Computed values

r2SCAN+rVV10 run on WBSe in R-3m, No. 166 finished: bulk elastic modulus = 84 GPa
DFT (r2SCAN) run on Y2MgS4 in Pnma, No. 62 finished: bulk elastic modulus = 66 GPa
DFT (r2SCAN) run on Cd3ZnS4 in P-43m, No. 215 finished: bulk elastic modulus = 64 GPa
DFT (r2SCAN) run on La3Ru2Ga2 in P2_1/m, No. 11 finished: bulk elastic modulus = 71 GPa
DFT (r2SCAN) run on Mg5NbRh6 in Cmmm, No. 65 finished: bulk elastic modulus = 142 GPa
DFT (r2SCAN) run on RbDyZnTe3 in Cmcm finished: bulk elastic modulus = 21 GPa
DFT (r2SCAN) run on Li2CuF4 in Pc finished: bulk elastic modulus = 59 GPa
r2SCAN+rVV10 run on K3SbS3 (potassium thioantimonite) in P2_13, No. 198 finished: bulk elastic modulus = 19 GPa
r2SCAN+rVV10 run on Zn4BeS5 in I-4, No. 82 finished: bulk elastic modulus = 85 GPa
DFT (r2SCAN) run on Sc16CrAl47 in I4/mmm, No. 139 finished: bulk elastic modulus = 94 GPa
r2SCAN+rVV10 run on Ca3Tl5 in Cmcm, No. 63 finished: bulk elastic modulus = 39 GPa
DFT (r2SCAN) run on La2YAs2 in R-3m, No. 166 finished: bulk elastic modulus = 50 GPa
r2SCAN+U run on NiSiO3 in C2/c finished: bulk elastic modulus = 125 GPa
DFT (r2SCAN) run on SrCr2O4 in Pmmn, No. 59 finished: bulk elastic modulus = 134 GPa
DFT (r2SCAN) run on Ni15PdAl4 in P4/mmm, No. 123 finished: bulk elastic modulus = 202 GPa
r2SCAN+rVV10 run on Ti3Zn3N in Fd-3m, No. 227 finished: bulk elastic modulus = 156 GPa
DFT (r2SCAN) run on Mg4In in P2_1/m, No. 11 finished: bulk elastic modulus = 43 GPa
r2SCAN+rVV10 run on half-Heusler TiPtGe finished: bulk elastic modulus = 172 GPa
DFT (r2SCAN) run on AlS (aluminum monosulfide) in R3m, No. 160 finished: bulk elastic modulus = 25 GPa
DFT (r2SCAN) run on Y3Ir2In3 in P-62m, No. 189 finished: bulk elastic modulus = 92 GPa
r2SCAN+rVV10 run on TbZrSb in I4/mmm, No. 139 finished: bulk elastic modulus = 87 GPa
r2SCAN+rVV10 run on RbErTe2 in R-3m, No. 166 finished: bulk elastic modulus = 33 GPa
r2SCAN+rVV10 run on CdGa2Cl8 in Pc finished: bulk elastic modulus = 14 GPa
DFT (r2SCAN) run on LaBiO3 in R3c, No. 161 finished: bulk elastic modulus = 45 GPa